Computed values

Crystal & Symmetry & Case & Functional & Remark & Result \\
\hline
4H-SiC & P6$_{3}$mc, #186 & nearest-neighbor Ge$_\text{Si}$–V$_\text{C}$ pair, hexagonal Si site plus cubic (k) C site, M(q = +2) = 0 μ_B, M(q = +1) = 1 μ_B & DD-r²SCAN + one-dimensional multiphonon theory with HSE06 coupling & the carrier changes its orbital on the way; such values missed their lab check badly, and real capture can be far faster & σ$_{p}$(T = 300 K) for direct multiphonon capture of a hole at a defect of charge +1 3.6e-22 cm² \\
hydroxylated α-cristobalite SiO$_{2}$(101) (single silanols, 4.9 OH/nm²) & - & band of the La-O stretch of OH bonded to La (one mode per cell) at the reacting site before the step La-O-H* + HfCl4 → La-O-HfCl3* + HCl (earlier: LaCp3 binds at O-H and loses Cp as CpH, then H2O replaces the grafted group's Cp with OH, releasing CpH (twice)), cell covering 1.6 square nanometres & PBEsol & other bonds also changed, which the equation doesn't show & average length of the bonds undergoing the stretching vibration 2.125 Å \\
vanadium in place of an molybdenum atom in amorphous MoN & - & averaged over sites & PBEsol on r²SCAN geometries & not checked against measurements; a learned potential made the glass; sites were chosen for an easy hop of the host's atom & migration barrier into a neighboring Mo vacancy 1.10 eV \\
NH$_{2}$- and H-passivated Si(100)-2×1 (one of each per dimer, NH$_{2}$ lining one side of the row and H the other) & - & surface Si atom (bonded to H and 2 Si, and to C of the adsorbate; 1.6 Å below the adsorbate-free surface's top heavy atom) beside reacted HCOOH (inserted into a surface Si-Si bond), surface coverage 0.85 nm⁻² & r²SCAN+rVV10 & other products may be lower & bond length d(Si-H) 1.50 Å; Si-Si bond length (min) 2.34 Å; longest Si–Si bond length 2.35 Å; silicon–carbon bond distance to the adsorbate 1.95 Å \\
non-crystalline InGaZnO$_{4}$ formed by cooling at 270 kelvin per picosecond & - & Ga atom (bonded to 4 O; 3.48 Å from the defect) at an O vacancy with one H 4.0 Å away (charge -1; as H on metal; the missing O was bonded to 2 In and 1 Ga; the metals nearest to the vacant site are Zn at 1.7 Å, In at 2.0 Å, In at 2.5 Å, Zn at 3.0 Å and Ga at 3.5 Å) & LAK on r²SCAN geometries & such values missed their lab check; a learned potential made the glass; it may ionize in a larger cell; metals trap two of the electrons, and in HSE06 such forms are almost never as stable as charge +1 & NQCC C_Q for Ga-71 19.3 MHz \\
reaction Cu(iPr-amd)* → Cu(CH3CH(CH2)NC(CH3)NCH(CH3)CH3)* + H* on Al-terminated θ-CuAl2(001) precovered with 2.7 CH3CH(CH2)CH3 per nm² & - & 1.83 nm² cell, iPr-amd: N,N'-diisopropylacetamidinate & optB88-vdW//rev-vdW-DF2 & the same calculation in rev-vdW-DF2 missed its lab check on clean surfaces' barriers; the surface itself rearranges; the layer rearranges into a lower form than its reference; counts from the reactant's rearranged layer; the search may have missed a lower arrangement of the layer & forward barrier E$_{a}$,fwd, referenced to the adsorbed reactant 1.90 eV \\
clean Si-Co-Si trilayer-terminated CoSi$_{2}$(111) & - & Br atom (in Br2Si; bonded to Si; one of 2 alike) of reacted SiBr4 (split into Br2Si (on Co and Si) and 2 × Br (on Co and Si)), surface coverage 0.91 nm⁻² & r²SCAN ΔSCF on r²SCAN+rVV10 geometries & its lab check passed, but had no case like this; other products may be lower & Br 3d5/2 binding energy (referenced to the Fermi level, calibrated to one measured line) 68.86 eV \\
alpha-Al$_{2}$O$_{3}$ & R$\bar{3}$c, #167 & Co$_\text{Al}$, charge -1, spin 3/2, about C3 symmetry, nucleus: Co with 6 O at 1.97 to 2.14 Å, part of the defect and with the most spin & DD-PBE0 on HSE06 geometries & transition-metal guests' couplings missed their lab check; the orbital term is left out, and may be large & isotropic hyperfine coupling constant of ⁵⁹Co -169 MHz; b(⁵⁹Co) (defined by A$_{∥}$ = a + 2b) 23.2 MHz \\
monoclinic HfO$_{2}$($\bar{1}$11) after fluorination to a coverage of 18.3 F/nm² & - & recoil ejection of F from the surface, T = 0 K, cell area A = 1.31 nm², outward recoil ⊥ surface, outermost F bound to 1 surface Hf & r²SCAN & - & r(F–Hf) of the bond to the substrate prior to the kick 1.88 Å; atoms-in-molecules (AIM) charge on the kicked F before the impulse -0.64 e; average net atomic charge (Bader) per Hf atom bonded to it before the recoil is applied 2.73 e \\
gaseous SnCl(OH) & - & name: chloro(hydroxo)tin & G0W0@ωB97X-D3(BJ)//ωB97X-D3(BJ) & not checked against measurements & E$_{B}$ of occupied level 2 (numbered from the HOMO, degenerate levels grouped) 11.4 eV; E$_{B}$ of occupied level 3 (numbered from the HOMO, degenerate levels grouped) 11.4 eV; E$_{B}$ of occupied level 4 (numbered from the HOMO, degenerate levels grouped) 12.0 eV; E$_{B}$ of occupied level 5 (numbered from the HOMO, degenerate levels grouped) 12.3 eV; E$_{B}$ of occupied level 6 (numbered from the HOMO, degenerate levels grouped) 14.8 eV; E$_{B}$ of occupied level 7 (numbered from the HOMO, degenerate levels grouped) 17.1 eV \\
adsorbate-free Ni(111) surface & - & ordered monolayer of C6H6O (R-OH → RO* + ½ H2, R = phenyl) & optB88-vdW on rev-vdW-DF2 geometries & not checked against measurements; a small difference, which magnifies errors; at one density or more, a ring has leant over, and binds through its carbons & reaction energy ΔE$_{r}$ per molecule inserted into the monolayer (from 3.21 to 3.85 molecules/nm², negative if downhill) -3.0 eV; reaction energy ΔE$_{r}$ per molecule inserted into the monolayer (from 3.85 to 4.81 molecules/nm², negative if downhill) -0.2 eV \\
Ge(110) terminated with one H per outermost Ge atom & - & etch step (*Ge)(*GeH)2GeI + I(g) → (*GeH)2GeI2 + *Ge• (I• breaking the Ge-Ge back bond), simulation cell with a 1.36 nm² cross-section parallel to the surface & HSE06-D3(BJ)//r²SCAN+rVV10 & this method missed its lab check on barriers; its electronic state is in doubt; semilocal DFT tends to lower or remove radicals' barriers & activation barrier relative to the adsorbed state 0.55 eV; reverse activation barrier, E$_{a}$,rev 0.56 eV \\
HfSiO4 & I41/amd & Si on Hf's site next to interstitial H, charge +2, spin 1/2, about C1 symmetry, nucleus: H with 1 O at 0.98 Å, part of the defect, 2.79 Å from the atom with the most spin & r²SCAN on HSE06 geometries & - & A$_{iso}$(¹H) 0.05 MHz; ¹H dipolar hyperfine coupling T (A∥ = a$_{iso}$ + 2T) 2.39 MHz; spin-up minus spin-down electron count in the atom's Voronoi cell -0.001 electrons \\
bcc Mo Σ11 (113)[1$\bar{1}$0] symmetric tilt grain boundary containing In & - & areal solute density 1/0.99 nm⁻² & r²SCAN & only its sign was checked against measurements & solute-induced change in the work of separation per solute atom in the Rice-Wang model, solute staying where cleavage leaves it (negative = embrittling) -0.87 eV; W$_{sep}$(segregated) − W$_{sep}$(clean), as-cleaved solute position -0.14 J/m² \\
the reaction HCOOH* → HCOO* + H* on Rh(111) precovered with 3.0 PF3 per nm² & - & 1.01 nm² cell & rev-vdW-DF2 & - & d(O–H) at the transition state for the bond being cleaved 1.55 Å; imaginary frequency of the transition state (magnitude, rigid slab) 471 cm^-1; Q$_{ads}$^TS (Bader, net) -0.37 e; ZPE correction to the forward barrier -0.20 eV \\
bare Ta(110) & - & band of the C-C stretch of CH bonded to two C and Ru (the lower in wavenumber of 2 such; one mode per cell) at the reacting site after the step RuCp2 → Ru(C5H5)* + C5H5*, 1.2 nm² cell & rev-vdW-DF2 & not checked against measurements; the product may have lower forms & infrared intensity per cell for polarization perpendicular to the surface 1.0 km/mol \\